With GLLB-SC, we obtain for ordered WS$_{1.75}$Se$_{0.25}$ (P3m1, no. 156) a CBM effective mass of 0.57 m0.

Calculations on CaO$_{6}$Ti$_{2}$Zn (P4/mmm, no. 123) with GGA-PBEsol yield a CBM effective mass of 0.39 m0.

Calculations on AlInN$_{4}$ScY (Cm, no. 8) (+2.4% strain along the [001] axis, no transverse cell relaxation) with r²SCAN yield a CBM effective mass of 0.46 m0.

With GGA-PBE, we obtain for K2TaNbO6 (P4mm) (+0.75% uniaxial strain along [100]) (remark: doubtful) a CBM effective mass of 0.42 m0.

Calculations on AsGa$_{3}$P$_{2}$ (P3m1, no. 156) with GLLB-SC (remark: doubtful) yield a CBM effective mass of 0.20 m0.

With GGA-PBE, we obtain for wurtzite cadmium telluride (-3% equibiaxial strain in (0001)) a CBM effective mass of 0.06 m0. Measurements on unstrained CdTe (F-43m) find an electron mass of 0.096 m_e (298 K, density-of-states).

With SCAN, we obtain for ScGaB2N4 (P-42m) (+0.8% uniaxial strain along [110]) a CBM effective mass of 1.04 m0.

With GGA-PBE, we obtain for ordered Sn$_{0.5}$Ge$_{0.5}$N (Ima2, no. 46) (+1.5% equibiaxial strain in (010)) a CBM effective mass of 0.28 m0.

Calculations on ordered Sn$_{0.5}$Ge$_{0.5}$Si$_{2}$N$_{4}$ (Pm, no. 6) ((001) in-plane biaxial strain of +3%, no out-of-plane cell relaxation) with GGA-PBE yield a CBM effective mass of 0.35 m0.

Calculations on a 2D form of BiSbSnTe$_{4}$ (both in-plane lattice constants changed by -1.5%) with PW91 yield a CBM effective mass of 0.11 m0.

Calculations on InAlSb2 (P-4m2) (+2.4% uniaxial strain along [001], other dimensions held) with GGA-PBEsol yield a CBM effective mass of 0.03 m0.

With rev-vdW-DF2, we obtain for ordered W$_{0.5}$Mo$_{0.5}$O$_{3}$ (P2$_{1}$/m, no. 11) ((001) in-plane biaxial strain of +3%, no out-of-plane cell relaxation) a CBM effective mass of 0.80 m0.